WC gives SnGe (F-43m) a D(E) averaged from about 0.4 eV below to about 0.4 eV above EF of 0.087 states/eV per atom.
r²SCAN predicts that a neutral Al vacancy (site 6 of 8) in Ti3MoAl8 (Imm2) (24-atom cell) has a D(E) averaged from about 0.4 eV below to about 0.4 eV above EF of 0.526 states/eV per atom.
PBE predicts that CSiZr2 (Pmc21) has a D(E) averaged from about 0.4 eV below to about 0.4 eV above EF of 0.309 states/eV per atom.
PBE gives a tin dopant on a titanium site (next to 2 C and 4 N) in CN4Ti5 (I4/m) (1 out of 15) a D(E) averaged from about 0.4 eV below to about 0.4 eV above EF of 0.386 states/eV per atom.
LDA gives a neutral Si-on-C antisite (site 3 of 3) in Si2CGe (Cm) (36-atom cell) a D(E) averaged from about 0.4 eV below to about 0.4 eV above EF of 0.121 states/eV per atom.
r²SCAN gives Co3Fe2Ni3 (Pmmm) a D(E) averaged from about 0.4 eV below to about 0.4 eV above EF of 0.680 states/eV per atom, a spin polarization near the Fermi level of -62.85 % and a maximum spin magnetic moment on a single atom of 3.010 Bohr magnetons.
r²SCAN predicts that C2N3Ti5 (C2/m) has a D(E) averaged from about 0.4 eV below to about 0.4 eV above EF of 0.315 states/eV per atom.
PBEsol gives a neutral Si vacancy in Si3P4 (I-43d) (28-atom cell) (remark: doubtful: the average over energy may be far from the value at the Fermi level itself, and can even change the other way) a D(E) averaged from about 0.4 eV below to about 0.4 eV above EF of 0.308 states/eV per atom.
PBE predicts that neutral interstitial hydrogen in WC-type tantalum nitride (cell size N_atoms = 36) has a D(E) averaged from about 0.4 eV below to about 0.4 eV above EF of 0.069 states/eV per atom.
r²SCAN gives MoSiC2 (P3m1) a D(E) averaged from about 0.4 eV below to about 0.4 eV above EF of 0.392 states/eV per atom.
AM05 predicts that TiNbGe4 (F222) has a D(E) averaged from about 0.4 eV below to about 0.4 eV above EF of 0.355 states/eV per atom.
optB88-vdW gives a selenium dopant on a nitrogen site (site 1 of 2) in CHf3N2 (P6322) (25% Se substitution) a D(E) averaged from about 0.4 eV below to about 0.4 eV above EF of 0.234 states/eV per atom.
PBE gives As2Ga3InN2 (Amm2) a D(E) averaged from about 0.4 eV below to about 0.4 eV above EF of 0.152 states/eV per atom.
PBEsol predicts that VReB4 (P-6m2) has a D(E) averaged from about 0.4 eV below to about 0.4 eV above EF of 0.296 states/eV per atom.
r²SCAN gives the neutral niobium vacancy (site 2 of 2) in N4Nb3Ta (P-6m2) (cell size N_atoms = 32) a D(E) averaged from about 0.4 eV below to about 0.4 eV above EF of 0.266 states/eV per atom.
r²SCAN gives the neutral carbon vacancy (next to 4 Hf and 2 Ti) in C2Hf3N4Ti3 (Cm) (cell size N_atoms = 36) a D(E) averaged from about 0.4 eV below to about 0.4 eV above EF of 0.326 states/eV per atom.